mBEEF predicts that Cr3FeAl4 (space group P4/mmm) (remark: not the ground state) has a total magnetic moment per atom of 1.3 μB/atom.
optB86b-vdW gives Co2NiSn (space group No. 123) a frequency of the lowest Γ-point optical mode (negative values denote imaginary frequencies) of 105.9 cm-1.
MACE-MPA-0 (machine-learned potential) gives Cr7Ru (space group No. 139) an elastic tensor component C44 of 104.3 GPa, a Poisson's ratio from the Hill-averaged bulk and shear moduli of 0.266, a longitudinal wave velocity of the polycrystalline aggregate of 6.755 km/s, a shear sound speed (polycrystalline) of 3.814 km/s and a Debye temperature ΘD from the average sound velocity of 549.6 K.
PET-OMat-S (machine-learned potential) gives Zr2W3TiC6 (space group No. 99) ((100) plane strained biaxially by -1%) a total energy per atom referenced to zero strain of 3.920 meV per atom and an average of the two in-plane principal stresses (tension taken as positive) of -5.604 GPa.
rVV10 predicts that Ga2CS (space group P-4m2) has a calculated band-gap energy of 0.5 eV.
PET-OMat-S (machine-learned potential) predicts that Ti2CrCoPt2Al2 (space group No. 47) (under uniaxial strain of -0.75% in the [100] direction) has a volume of 14 Å^3/atom.
r2SCAN meta-GGA predicts that Cu2CdSiSe4 (space group No. 121) has a unit cell dimension a of 5.735 Å, a unit-cell parameter c of 10.89 Å, a density ρ of 5.410 g/cc and an average nearest-neighbor distance ⟨dNN⟩ of 2.377 Å.
HSE06 hybrid DFT gives MoAg (space group R-3m) a calculated band-gap energy of 0.0 eV.
SevenNet-l3i5 (machine-learned potential) gives Ni4Rh (space group No. 87) a Hill-averaged shear modulus GH of 77.70 GPa, an E_Hill of 210.1 GPa, an elastic tensor component C11 of 323.2 GPa, an elastic tensor component C12 of 183.9 GPa, an elastic tensor component C13 of 205.4 GPa and an elastic tensor component C33 of 293.0 GPa.
HSE06 hybrid DFT predicts that Sc7Ni2Te2 (space group No. 44) has an average DOS within approximately ±0.4 eV of the Fermi level of 0.589 states/eV per atom.
HSE06 hybrid DFT gives LuIn2 (space group No. 191) a formation enthalpy of -0.4 eV atom⁻¹.
r2SCAN meta-GGA predicts that Lu2SbTe (space group No. 227) (remark: doubtful: it includes the strain energy of another functional's geometry) has a formation enthalpy of -1.3 eV atom⁻¹.
DFT (PBEsol) predicts that CoAu2SnIn (space group P3m1) (spins alternating (10-11) planes) has a volume of 19 Å^3/atom.
DFT-LDA predicts that NiIr5 (space group Cmmm) has an average DOS within approximately ±0.2 eV of the Fermi level of 1.294 states/eV per atom.
DFT (PBEsol) gives Sr2CaB6O12 (space group No. 148) a lowest photon energy hν with α ≥ 10 μm⁻¹ of 6.623 eV, a reflectance (589 nm) of 7.459 %, an index of refraction n for 589 nm light of 1.751, a k at 589 nm of 0.000, an index of refraction n for 193 nm light of 2.243 and a k at 193 nm of 0.085.
r2SCAN meta-GGA gives Hg3Be2S5 (space group No. 160) (under uniaxial strain of -2% in the [0001] direction) a unit cell dimension a of 3.867 Å, a unit-cell parameter c of 48.54 Å, a density ρ of 6.183 g/cc, an average nearest-neighbor distance ⟨dNN⟩ of 2.271 Å, a shortest Be–X distance (X in the first shell) of 2.023 Å and a maximum first-shell Be–neighbour separation r_max of 2.313 Å.
vdW-DF3-opt1 gives TaNi2Al5 (space group No. 139) (external pressure of 6 GPa) an average DOS within approximately ±0.2 eV of the Fermi level of 0.279 states/eV per atom.
PBEsol+SOC predicts that TiMnPd6 (space group No. 123) (external pressure of 10 GPa) has an average DOS within approximately ±0.2 eV of the Fermi level of 0.704 states/eV per atom, a maximum spin magnetic moment on a single atom of 3.759 μB and a largest single-atom μ_orb (magnitude) of 0.012 μB.
r²SCAN+rVV10 predicts that a sheet of BiSbSe3 has a hole effective mass (harmonic mean over directions) of 0.646 mₑ.
HSE06+D3(BJ) predicts that C2N2Se (space group No. 64) (external pressure of 4 GPa) (remark: without LO-TO splitting) has a highest Γ-point phonon frequency of 2343 cm-1.
Measurements on unstrained TiIr (phase not stated) find a band gap of 0 eV (a metal, no gap). HSE12s+SOC predicts that tetragonal TiIr (under uniaxial strain of -0.8% in the [001] direction) has a calculated band-gap energy of 0.0 eV.
WC gives Ni4Cu3Zn (space group No. 139) (-2.4% (100) biaxial strain, out-of-plane dimension fixed) (remark: doubtful: the average over energy may be far from the value at the Fermi level itself, and can even change the other way) an average DOS within approximately ±0.2 eV of the Fermi level of 1.147 states/eV per atom.
SOGGA gives Fe2NiZnN (space group P4/mmm) a formation enthalpy of -0.2 eV atom⁻¹.
DFT (PBEsol) gives MgPbSSe (space group No. 160) a volume of 23 Å^3/atom.
EAM (force field) gives Ta5Fe (space group P4/mmm) a Hill-averaged shear modulus GH of 59.67 GPa, an E_Hill of 160.6 GPa, an elastic tensor component C11 of 207.6 GPa, an elastic tensor component C12 of 152.8 GPa, an elastic tensor component C13 of 145.1 GPa and an elastic tensor component C33 of 263.1 GPa.
DFT (PBEsol) predicts that Zn3InAlS6 (space group No. 146) (lattice parameters set to Zn3InAlSe6 values) has an electron band mass of 0.20 mₑ.
HSEsol gives HfTa (space group Pm-3m) (-2.25% biaxial strain in the (001) plane) a frequency of the lowest Γ-point optical mode (negative values denote imaginary frequencies) of 131.5 cm-1.
PET-OMat-S (machine-learned potential) predicts that Ti5Cu3Ru2 (space group No. 156) (remark: without LO-TO splitting) has a highest Γ-point phonon frequency of 253 cm-1.
CAM-B3LYP predicts that Ga6Al2Se5S3 (space group P3m1) has a calculated lowest direct band-gap energy E_dir of 4.965 eV.
DFT (PBEsol) predicts that Mo2Cr3 (space group No. 139) has a volume of 13 Å^3/atom.
r2SCAN meta-GGA gives Ta8Co3NiAl12 (space group No. 166) (external pressure of 7.5 GPa) an average DOS within approximately ±0.4 eV of the Fermi level of 0.674 states/eV per atom.
AM05 gives CdHfF6 (space group P4/mmm) (P4/mmm order with 67% unlike pairs) (remark: doubtful: it includes the strain energy of another functional's geometry) a ΔE relative to the Fm-3m configuration of 54.17 meV per atom.